Within SevenNet-l3i5 (machine-learned potential), a 2D slab of ordered MgI<sub>1.25</sub>Br<sub>0.75</sub> (remark: doubtful: the cell and its end members may not have kept one structure) is found to have an E<sub>mix</sub> (reference: MgI<sub>2</sub> and MgBr<sub>2</sub> sheets of the same type) of 13.29 meV per atom.